{"formula": "intermetallic NiZn₃", "sg": "I4/mmm, #139", "xc": "r2SCAN", "shear modulus μ [GPa]": 37, "elastic modulus [GPa]": 101}
{"formula": "intermetallic Ir₂NbAl", "sg": "P4/mmm, #123", "xc": "r2SCAN", "shear modulus μ [GPa]": 142, "elastic modulus [GPa]": 362}
{"formula": "Ag₂AlBSe₄", "sg": "I4̄, #82", "xc": "r2SCAN+rVV10", "shear modulus μ [GPa]": 11, "elastic modulus [GPa]": 32}
{"formula": "Lu₄Zr₃O₁₂ (lutetium zirconium oxide)", "sg": "P1̄, #2", "xc": "r2SCAN", "shear modulus μ [GPa]": 82, "elastic modulus [GPa]": 212}
{"formula": "BaGa(BO₃)F₂", "sg": "P6̄2c, #190", "xc": "r2SCAN", "shear modulus μ [GPa]": 42, "elastic modulus [GPa]": 107}
{"formula": "Y₂PbTe (yttrium lead telluride)", "sg": "R3̄m, #166", "xc": "r2SCAN+rVV10", "shear modulus μ [GPa]": 34, "elastic modulus [GPa]": 86}
{"formula": "NaV₂O₄ (sodium vanadium oxide)", "sg": "C2/c, #15", "xc": "r2SCAN+U", "shear modulus μ [GPa]": 40, "elastic modulus [GPa]": 102}
{"formula": "HfV2O6", "sg": "P42/mnm", "xc": "r2SCAN+U", "shear modulus μ [GPa]": 116, "elastic modulus [GPa]": 300}
{"formula": "ZrNbSi", "sg": "Pnma", "xc": "r2SCAN", "shear modulus μ [GPa]": 92, "elastic modulus [GPa]": 233}
{"formula": "LiNiRhF6", "sg": "P42nm", "xc": "r2SCAN+U", "shear modulus μ [GPa]": 33, "elastic modulus [GPa]": 88}
{"formula": "Ho₂InTe (holmium indium telluride)", "sg": "Cmcm, #63", "xc": "r2SCAN+rVV10", "shear modulus μ [GPa]": 39, "elastic modulus [GPa]": 98}
{"formula": "MgV2O6", "sg": "P-1", "xc": "r2SCAN+U", "shear modulus μ [GPa]": 54, "elastic modulus [GPa]": 135}
{"formula": "intermetallic Ca₂Rh₂Al", "sg": "Immm, #71", "xc": "r2SCAN", "shear modulus μ [GPa]": 34, "elastic modulus [GPa]": 89}
{"formula": "Cs₂In₇Sb (cesium indium antimonide)", "sg": "P4̄m2, #115", "xc": "r2SCAN", "shear modulus μ [GPa]": 12, "elastic modulus [GPa]": 31}
{"formula": "Zn₅In₂Te₈ (zinc indium telluride)", "sg": "C2, #5", "xc": "r2SCAN+rVV10", "shear modulus μ [GPa]": 21, "elastic modulus [GPa]": 54}
{"formula": "AgCO₃", "sg": "C2/c, #15", "xc": "r2SCAN", "shear modulus μ [GPa]": 24, "elastic modulus [GPa]": 65}
{"formula": "Zr₃Pd₄Si₄ (zirconium palladium silicide)", "sg": "Immm, #71", "xc": "r2SCAN", "shear modulus μ [GPa]": 93, "elastic modulus [GPa]": 236}
{"formula": "Sc₅SiTe₄", "sg": "I4/m, #87", "xc": "r2SCAN+rVV10", "shear modulus μ [GPa]": 40, "elastic modulus [GPa]": 99}
{"formula": "DyFe₂SiC", "sg": "Cmcm, #63", "xc": "r2SCAN", "shear modulus μ [GPa]": 84, "elastic modulus [GPa]": 211}
{"formula": "Hf3TlC", "sg": "Pm-3m", "xc": "r2SCAN+rVV10", "shear modulus μ [GPa]": 79.8, "elastic modulus [GPa]": 205}
{"formula": "intermetallic YSc₃Ni₄", "sg": "R3̄m, #166", "xc": "r2SCAN", "shear modulus μ [GPa]": 35, "elastic modulus [GPa]": 93}
{"formula": "Ti2VMo2", "sg": "R-3m", "xc": "r2SCAN", "shear modulus μ [GPa]": 49, "elastic modulus [GPa]": 134}
{"formula": "CaTeO₃", "sg": "P2₁, #4", "xc": "r2SCAN", "shear modulus μ [GPa]": 20, "elastic modulus [GPa]": 49}
{"formula": "wurtzite-stannite Cu₂ZnGeS₄", "sg": "Pmn2₁, #31", "xc": "r2SCAN", "shear modulus μ [GPa]": 37, "elastic modulus [GPa]": 97}
{"formula": "Ca₄Bi₆O₁₃ (calcium bismuth oxide)", "sg": "Amm2, #38", "xc": "r2SCAN", "shear modulus μ [GPa]": 29, "elastic modulus [GPa]": 76}
{"formula": "ternary skutterudite Rh2Ge3S3", "sg": "R-3", "xc": "r2SCAN", "shear modulus μ [GPa]": 77, "elastic modulus [GPa]": 190}
{"formula": "intermetallic Mg₄CuIn", "sg": "C2/c, #15", "xc": "r2SCAN", "shear modulus μ [GPa]": 15, "elastic modulus [GPa]": 40}
{"formula": "intermetallic Fe₃Co₂", "sg": "R3̄m, #166", "xc": "r2SCAN", "shear modulus μ [GPa]": 106, "elastic modulus [GPa]": 270}
{"formula": "CaZrTeO₆", "sg": "P312, #149", "xc": "r2SCAN", "shear modulus μ [GPa]": 50, "elastic modulus [GPa]": 129}
{"formula": "CuHg₂AlS₄ (copper mercury aluminum sulfide)", "sg": "I4̄2m, #121", "xc": "r2SCAN+rVV10", "shear modulus μ [GPa]": 20, "elastic modulus [GPa]": 54}
{"formula": "Heusler ScPd₂In", "sg": "Fm3̄m, #225", "xc": "r2SCAN", "shear modulus μ [GPa]": 44, "elastic modulus [GPa]": 120}
{"formula": "HfMoSb4", "sg": "Cm", "xc": "r2SCAN", "shear modulus μ [GPa]": 68, "elastic modulus [GPa]": 164}